DFT results

Q: What does PET-MAD-S 1.6+D3(BJ) (machine-learned potential) give for hexagonal KCaP [P-62m] (remark: doubtful: the cell is unstable against strain in DFT)?
A: The C11 is 36.86 GPa, the C12 is 52.63 GPa, the C13 is 22.66 GPa, the C33 is 67.39 GPa and the C44 is 14.36 GPa.

Task: estimate the DFT-PBEsol result for tetragonal AuIn [P4/nmm].
Answer: atomic volume 20.7 Å3/atom

Task: estimate the DFT (LDA) result for hexagonal LiBa2CuSb2 [P-6m2].
Answer: theoretical direct gap Eg,dir 0.391 eV

Q: What does TASK give for Ca3PCl3 [Pm-3m]?
A: The theoretical direct gap Eg,dir is 3.025 eV.

Q: What does DFT-PBEsol give for rhombohedral Au2AgZn4 [R-3m]?
A: The lowest ω_opt(Γ) (< 0 if imaginary) is 38.48 1/cm, the ρph(300 K) in the ab plane is 7.590 uOhm cm, the c-axis electron-phonon resistivity at room temperature is 12.74 uOhm cm, the electron-phonon coupling strength λ is 0.413 and the electronic mean free path ℓ at room temperature is 13.48 nm.

Q: What does PET-OMAD-S (machine-learned potential) give for monoclinic Al3Ga2Sb2As3 [Cm] (biaxially strained by -0.5% in the (001) plane)?
A: The lowest ω_opt(Γ) (< 0 if imaginary) is 51.89 1/cm.

Task: estimate the DFT-PBEsol result for monoclinic InAlGa2Sb3As [Pm] (remark: without LO-TO splitting).
Answer: highest-frequency Γ mode without LO–TO splitting 312 1/cm

Task: estimate the r2SCAN+D4 result for monoclinic MgBe2Se3 [Cc].
Answer: reciprocal of the direction-averaged inverse hole effective mass 0.488 m_0

Q: What does DFT-PBEsol give for triclinic MgCdSeS [P1]?
A: The ΔEf is -0.91 eV/atom.

Task: estimate the rVV10 result for monoclinic LaSn [P21/m].
Answer: theoretical Eg 0.00 eV

Q: What does DFT-PBEsol give for cubic ScNiAs [F-43m] (remark: doubtful)?
A: The static dielectric constant κ is 20.8.

Q: What does DFT-HSE06 give for Zn2ScAl3O8 [R-3m]?
A: The theoretical direct gap Eg,dir is 5.478 eV.

Q: What does DFT-HSE06 give for orthorhombic TaNi5 [Cmmm]?
A: The average DOS within approximately ±0.2 eV of the Fermi level is 0.421 states/eV per atom, the Voigt–Reuss–Hill shear modulus is 90.61 GPa, the polycrystalline Young's modulus (Hill) is 239.4 GPa, the Poisson's ratio (Voigt–Reuss–Hill average) is 0.321, the polycrystalline longitudinal elastic wave velocity vl is 5.486 km s⁻¹ and the polycrystalline transverse sound velocity is 2.814 km s⁻¹.

Q: What does DFT-r2SCAN give for orthorhombic W3Ta2Mo7 [Immm]?
A: The ΔEf is -0.10 eV/atom.

Task: estimate the PBEsol+SOC result for tetragonal Sr2MgZn [P4/mmm] (remark: without LO-TO splitting).
Answer: highest-frequency Γ mode without LO–TO splitting 166 1/cm

Task: estimate the PBEsol+DMFT result for rhombohedral YTi2 [R-3m].
Answer: long-time d-shell moment in the paramagnet (maximum over sites) 0.201 μ_B, highest instantaneous on-site magnetic moment of the d electrons 1.688 μ_B and quasiparticle mass renormalisation 1.185

Task: estimate the PET-MAD-S 1.6 (machine-learned potential) result for Mg3Pb4S7 [R-3m].
Answer: Voigt–Reuss–Hill shear modulus 35.33 GPa, polycrystalline Young's modulus (Hill) 89.48 GPa, C11 98.44 GPa, C12 39.74 GPa, C13 45.65 GPa and C33 118.5 GPa

Task: estimate the DFT-r2SCAN result for CdHfN2 [P3m1].
Answer: atomic volume 13.6 Å3/atom

Q: What does DFT-HSE06 give for rhombohedral CuScAl4O8 [R3m]?
A: The lowest ω_opt(Γ) (< 0 if imaginary) is 105.5 1/cm.

Task: estimate the DFT-r2SCAN result for triclinic Ag4TeS7 [P1] (biaxially strained by +3.6% in the (001) plane).
Answer: lowest ω_opt(Γ) (< 0 if imaginary) 26.73 1/cm, average high-frequency dielectric constant 6.988 and directionally averaged long-wavelength refractive index 2.643

Q: What does DFT-PBEsol give for cubic HfNi3 [Pm-3m] (remark: doubtful: the average over energy may be far from the value at the Fermi level itself, and can even change the other way)?
A: The average DOS within approximately ±0.2 eV of the Fermi level is 0.547 states/eV per atom.

Q: What does DFT (LDA) give for monoclinic Ga2SeS [P2/m]?
A: The theoretical Eg is 0.99 eV.

Q: What does HISS give for hexagonal MoVP [P-62m] (constrained to the NbVP lattice)?
A: The theoretical Eg is 0.00 eV.

Q: What does PET-OMat-S+D3(BJ) (machine-learned potential) give for rhombohedral In3Ga4Sb7 [R3m]?
A: The lowest ω_opt(Γ) (< 0 if imaginary) is 19.73 1/cm, the orientation-averaged phonon thermal conductivity at room temperature is 6.469 W/m·K, the κL perpendicular to c at room temperature is 6.640 W/m·K, the lattice thermal conductivity parallel to c (300 K) is 6.127 W/m·K and the average lattice thermal conductivity of the isotopically pure crystal at room temperature is 6.517 W/m·K.